As₂P₅I₃ in Cm, P = 8 GPa
functional: PBE+D3(BJ)
N(E) within ~0.2 eV of E_F: 0.334 states/eV per atom

SnSb in P-6m2
functional: rSCAN
N(E) within ~0.2 eV of E_F: 0.501 states/eV per atom

Ta₅W₃ in P2/m, in the unit cell of W₃Mo₅
functional: SCAN
N(E) within ~0.2 eV of E_F: 0.710 states/eV per atom

Ga₅Ca in P6̄m2
functional: PBEsol
N(E) within ~0.2 eV of E_F: 0.555 states/eV per atom

Al₄CuIr in P4/mmm
functional: LDA
N(E) within ~0.2 eV of E_F: 0.414 states/eV per atom

W₂Ta₃C₅ in C2/m, in the unit cell of Ta₃Nb₂C₅
functional: WC
N(E) within ~0.2 eV of E_F: 0.374 states/eV per atom

Sn2PbSi in R3m, on the lattice of Sn2GeSi
functional: LDA
remark: doubtful
N(E) within ~0.2 eV of E_F: 0.094 states/eV per atom

beta-elemental tin
functional: PBEsol
N(E) within ~0.2 eV of E_F: 0.471 states/eV per atom
⟨v_F⟩: 12.86 10⁵ m/s

L10 FeNi in P4/mmm
functional: r2SCAN
N(E) within ~0.2 eV of E_F: 0.550 states/eV per atom
⟨v_F⟩: 5.618 10⁵ m/s
spin polarization near the Fermi level: -53.27 %
maximum spin magnetic moment on a single atom: 2.859 μB
experimental value: Fe0.5Ni0.5 (alloy, Fm-3m): ordered moment 2.6 μB (for Fe, neutron diffraction and magnetometry)

VMoCo₂P₄ in P6̄m2, uniaxial strain ∥ [0001]: +1.5%
functional: PBE
N(E) within ~0.2 eV of E_F: 0.466 states/eV per atom
energy relative to the unstrained structure: 2.303 meV per atom
stress along the uniaxial loading direction (positive for tension): 3.880 GPa

Bi₂Ca in Cmcm
functional: PBE
N(E) within ~0.2 eV of E_F: 0.396 states/eV per atom

WC-type NbN in P-6m2, at 9 GPa
functional: PBEsol
N(E) within ~0.2 eV of E_F: 0.118 states/eV per atom

GaRuZrMg in F4̄3m
functional: r2SCAN
N(E) within ~0.2 eV of E_F: 0.575 states/eV per atom
⟨v_F⟩: 4.610 10⁵ m/s

TaNbC2 in P4/mmm
functional: AM05
N(E) within ~0.2 eV of E_F: 0.325 states/eV per atom
⟨v_F⟩: 8.740 10⁵ m/s

Au₄Pd in C2/m
functional: PBEsol
remark: doubtful: the k-mesh, or the interpolation on it, may be too coarse
N(E) within ~0.2 eV of E_F: 0.328 states/eV per atom

Ti₂Co₂SiGe in P6̄m2
functional: LDA
N(E) within ~0.2 eV of E_F: 1.290 states/eV per atom
spin polarization near the Fermi level: -45.68 %
maximum spin magnetic moment on a single atom: 0.907 μB

CoMo₂ in Fm3̄m
functional: r2SCAN
N(E) within ~0.2 eV of E_F: 1.224 states/eV per atom
⟨v_F⟩: 3.424 10⁵ m/s

HfAg5 in F-43m, at 10 GPa
functional: PBEsol
N(E) within ~0.2 eV of E_F: 0.607 states/eV per atom

Heusler TiCo2Sn in Fm-3m, -1% uniaxial strain along [110]
functional: PBEsol
remark: doubtful
N(E) within ~0.2 eV of E_F: 0.424 states/eV per atom
spin polarization near the Fermi level: 33.46 %

Co₃Fe in Cmmm
functional: PBEsol
N(E) within ~0.2 eV of E_F: 1.057 states/eV per atom
⟨v_F⟩: 2.795 10⁵ m/s
spin polarization near the Fermi level: -56.59 %
maximum spin magnetic moment on a single atom: 2.428 μB

Mn₃CdTe₄ in P3̄m1, P = 4.5 GPa
functional: PBE
N(E) within ~0.2 eV of E_F: 0.347 states/eV per atom
spin polarization near the Fermi level: 13.18 %
maximum spin magnetic moment on a single atom: 3.842 μB

Co₄WTi in F4̄3m, uniaxial strain ∥ [110]: -2%
functional: PBE
N(E) within ~0.2 eV of E_F: 1.586 states/eV per atom
spin polarization near the Fermi level: -16.70 %
maximum spin magnetic moment on a single atom: 0.458 μB
energy relative to the unstrained structure: 5.112 meV per atom
stress along the uniaxial loading direction (positive for tension): -6.649 GPa

Hf2C in R-3m
functional: LDA
N(E) within ~0.2 eV of E_F: 0.522 states/eV per atom
⟨v_F⟩: 3.941 10⁵ m/s

Zn₂EuGe₂ in P4/nmm, under biaxial strain of +3% in the (110) plane
functional: PBEsol
remark: doubtful
N(E) within ~0.2 eV of E_F: 0.463 states/eV per atom
spin polarization near the Fermi level: 55.73 %

CoRu in Pm3̄m
functional: r2SCAN
N(E) within ~0.2 eV of E_F: 0.747 states/eV per atom
⟨v_F⟩: 4.519 10⁵ m/s
spin polarization near the Fermi level: -43.85 %
maximum spin magnetic moment on a single atom: 2.278 μB

ThCr2Si2-type Rh₂BaAs₂ in I4/mmm, uniaxial strain ∥ [100]: +1%
functional: r2SCAN
N(E) within ~0.2 eV of E_F: 0.679 states/eV per atom
energy relative to the unstrained structure: 0.816 meV per atom
stress along the uniaxial loading direction (positive for tension): 1.141 GPa

Fe₂BaPAs in I4mm, uniaxial strain ∥ [110]: +1.2%
functional: LAK
N(E) within ~0.2 eV of E_F: 0.556 states/eV per atom

PdAu₃ in Pmmn, in the unit cell of Au₃In
functional: PBE
N(E) within ~0.2 eV of E_F: 0.342 states/eV per atom

B1 indium monoarsenide
functional: PW91
N(E) within ~0.2 eV of E_F: 0.608 states/eV per atom
⟨v_F⟩: 8.017 10⁵ m/s

Pt₂OTe, 2D sheet
functional: PBE+SOC
N(E) within ~0.2 eV of E_F: 0.854 states/eV per atom

HfZrSe4 in R-3m, at 6 GPa
functional: revTPSS
N(E) within ~0.2 eV of E_F: 0.334 states/eV per atom

NbZrHfS₆ in P3m1
functional: vdW-DF2
N(E) within ~0.2 eV of E_F: 0.293 states/eV per atom